Simulation summary

Within SevenNet-0 (machine-learned potential), SrMg4Ge3 [P4/mmm] is found to have a formation energy per atom of -0.40 eV per atom.
In₄GaP₃As₂ [Cm] was studied in PET-MAD-S 1.6 (machine-learned potential), where its formation energy per atom equals -0.39 eV per atom.
intermetallic NiAg [Pmma] (spin-polarized, FM) was studied in PBEsol, where its formation energy per atom equals 0.28 eV per atom.
Within optB88-vdW, intermetallic Hf₅W₂ [R-3m] (remark: doubtful: it includes the strain energy of another functional's geometry) is found to have a formation energy per atom of 0.12 eV per atom.
Pt2Ni2Ge3Si [Pm] was studied in PBEsol, where its formation energy per atom equals -0.50 eV per atom.
the bismuth thallium iron oxide BiTl₂FeO₆ [R3] was studied in LDA (remark: not the ground state; doubtful: it includes the strain energy of another functional's geometry), where its formation energy per atom equals -1.11 eV per atom.
SnHg₂STe₂ [C2/m] was studied in HSE06 (remark: doubtful: it includes the strain energy of another functional's geometry), where its formation energy per atom equals -0.15 eV per atom.
U2NiZnSn2 [P-6m2] was studied in HSE06 (remark: doubtful: it includes the strain energy of another functional's geometry), where its formation energy per atom equals -0.32 eV per atom.
intermetallic MoCo₂Ni [I-4m2] was studied in PBEsol, where its formation energy per atom equals -0.03 eV per atom.
In2AlP2As [P3m1] was studied in PBEsol, where its formation energy per atom equals -0.28 eV per atom.
Hf₂S₂TeSe [Pmc2₁] was studied in r2SCAN+rVV10 (remark: doubtful: it includes the strain energy of another functional's geometry), where its formation energy per atom equals -1.56 eV per atom.
Within PET-OMAD-S (machine-learned potential), GeSn₅N₈ [F-43m] is found to have a formation energy per atom of 0.06 eV per atom.
Within LDA, C₁₄H₁₂N₂S₄ [P-1] (remark: doubtful: it includes the strain energy of another functional's geometry) is found to have a formation energy per atom of 0.03 eV per atom.
Within PET-OMat-S (machine-learned potential), MoAs (molybdenum monoarsenide) [P6₃/mmc] is found to have a formation energy per atom of -0.15 eV per atom.
the molybdenum indium carbide Mo₂In₂C [P6₃/mmc] was studied in r²SCAN (remark: doubtful: it includes the strain energy of another functional's geometry), where its formation energy per atom equals -0.06 eV per atom.
ZrPtS₃Se [Cm] was studied in SCAN+rVV10 (remark: doubtful: it includes the strain energy of another functional's geometry), where its formation energy per atom equals -1.08 eV per atom.
Sr₅Ge₃O₈ [I4mm] was studied in SevenNet-0 (machine-learned potential), where its formation energy per atom equals -2.06 eV per atom.
Within HSE06, CuSiP₂ [I-42d] (remark: doubtful: it includes the strain energy of another functional's geometry) is found to have a formation energy per atom of -0.09 eV per atom.
Within r²SCAN, Lu₂AsTe [P6₃/mmc] is found to have a formation energy per atom of -1.61 eV per atom.
Within GAM, Si₂GeC₃ [Cm] (Cm ordering, 50% unlike pairs) (remark: doubtful: it includes the strain energy of another functional's geometry) is found to have a formation energy per atom of 0.12 eV per atom.
C6H2F4 [P21/c] was studied in mBEEF (remark: doubtful: it includes the strain energy of another functional's geometry), where its formation energy per atom equals -0.73 eV per atom.
Within RPA@r2SCAN, the niobium ruthenium oxide NbRuO₄ [Cmmm] is found to have a formation energy per atom of -1.90 eV per atom.
Within PET-OMat-S (machine-learned potential), Mg₂AgGaTe₃Se [Cm] (Cm ordering, 50% unlike pairs) is found to have a formation energy per atom of -0.62 eV per atom.
Within HSE06, BaSrIrZn6 [P3m1] is found to have a formation energy per atom of -0.19 eV per atom.